MS-PBEl gives InAl2B2As5 (P1) (ordered P1 structure with 50% unlike-atom pairs) (remark: doubtful: it includes the strain energy of another functional's geometry) an energy relative to the Cm order with 37% unlike pairs of 9.527 meV/atom.